We ran r2SCAN+rVV10 on a neutral In(Ga) center (site 1 of 5) in a sheet of Ga₅InSe₅Te (36-atom cell) (remark: doubtful) and found that its ionization potential is 5.72 eV.
We ran DFT-r2SCAN on BeMgTe₄Zn₂(112̄0) (P3m1, no. 156) (10.6 Å film) and found that its ionization potential is 5.57 eV.
When CaF₆Mn(100) (C2/m, no. 12) (11.7 Å film) is calculated with DFT-r2SCAN, the ionization potential is 9.02 eV.
We ran DFT-HSE06 on Be₄CdTe₅(100) (I4̄m2, no. 119) (8.1 Å film) and found that its ionization potential is 5.32 eV.
When AsIn₂Sb(110) (I4̄2d, no. 122) (8.9 Å film) is calculated with DFT-PBEsol, the ionization potential is 4.75 eV.
When Cd₃MgSeTe₃(112̄0) (P3m1, no. 156) (9.0 Å film) is calculated with DFT-r2SCAN, the ionization potential is 5.87 eV.
We ran DFT-PBEsol on the (010) surface of Mn2TiSe4 (Cm) (3.5 Å film) and found that its ionization potential is 5.36 eV.
When an ultrathin sheet of Ga₆SeTe₅ is calculated with DFT-HSE06 (remark: doubtful), the ionization potential is 5.52 eV.
When AcCFN₂(010) (P2₁/m, no. 11) (6.2 Å film) is calculated with mBEEF, the ionization potential is 5.14 eV.
We ran DFT-PBEsol on the (11-20) surface of Mg2Cd3S4Se (R3m) (8.2 Å film) and found that its ionization potential is 6.09 eV.
We ran DFT-r2SCAN on a (10-10) film of Cs2LaAgI6 (about 7 Å thick, with Cl for the outermost I) and found that its ionization potential is 5.32 eV.
When RhSnTe(110) (P2₁/c, no. 14) (8.8 Å film) is calculated with DFT-r2SCAN, the ionization potential is 4.86 eV.
When a (001) surface slab of BiClF₂ (about 14 Å thick (on the ordered crystal's own axes), with Br for the outermost F) is calculated with DFT-r2SCAN, the ionization potential is 7.79 eV.
When a sheet of Ag2TeI6 is calculated with EV93, the ionization potential is 5.55 eV.
We ran HISS on a sheet of SiP (R-3m) (1 layer) and found that its ionization potential is 6.69 eV.
We ran DFT-HSE06 on Mg₂S₂SeZn(100) (Cmc2₁, no. 36) (6.0 Å film) and found that its ionization potential is 6.37 eV.
When rubidium hydrosulfide(112̄0) (R3m, no. 160) (15.5 Å film) is calculated with optB86b-vdW, the ionization potential is 4.75 eV.
When HgPb₅Te₆(010) (C2/m, no. 12) (20.3 Å film) is calculated with DFT (LDA), the ionization potential is 4.86 eV.
We ran DFT-r2SCAN on Al₅As₃Sb₂(112̄0) (R3m, no. 160) (8.3 Å film) and found that its ionization potential is 5.35 eV.
When a sheet of VSe2H (R3m) (2 layers) is calculated with HSE06+D3(BJ), the ionization potential is 5.81 eV.
When ClCuIn₂Se₃(010) (Cm, no. 8) (10.2 Å film) is calculated with DFT-HSE06, the ionization potential is 6.14 eV.
We ran DFT-PBEsol on As substituting for Se in a sheet of GaSe (1 in 18) and found that its ionization potential is 5.55 eV.
We ran DFT-r2SCAN on CdMg₂Se₅Zn₂(100) (Imm2, no. 44) (4.1 Å film) and found that its ionization potential is 6.25 eV.
We ran BLYP on La₂O₆U(112̄0) (P3̄m1, no. 164) (7.8 Å film) and found that its ionization potential is 4.62 eV.
We ran HSE06+D3 on a sheet of CdClI (P21/m) (3 layers) and found that its ionization potential is 7.06 eV.
We ran DFT (LDA) on Ag₂As₂Si(110) (I4̄2d, no. 122) (12.0 Å film) and found that its ionization potential is 5.24 eV.
When a (001) surface slab of AgCl₂Cs (about 11 Å thick) is calculated with optB88-vdW, the ionization potential is 5.69 eV.
When Fe₂Nb₂O₇(010) (C2/m, no. 12) (4.0 Å film) is calculated with DFT-r2SCAN, the ionization potential is 5.07 eV.
We ran DFT-HSE06 on S₃TeZn₄(112̄0) (R3m, no. 160) (3.9 Å film) and found that its ionization potential is 6.55 eV.
We ran BEEF-vdW on the (001) surface of CuZn2P2O8 (P-1) (12.3 Å film) and found that its ionization potential is 7.50 eV.
We ran DFT-PBEsol on Ge₅Si(100) (P2₁/m, no. 11) (13.8 Å film, hydrogen-capped) and found that its ionization potential is 4.44 eV.
We ran vdW-DF2 on a neutral Va(Bi) center in a sheet of BiBr₆Rh (32-atom cell) and found that its ionization potential is 6.81 eV.